At the RPBE level, the CsCl-type NiAl Σ3 (111)[1-10] symmetric tilt boundary with Ta replacing Ni (number of solute atoms per unit GB area = 1.76 nm⁻²) (remark: not checked against measurements) shows an E_seg (best site, relative to the matching site in bulk NiAl, negative if bound) of -0.61 eV.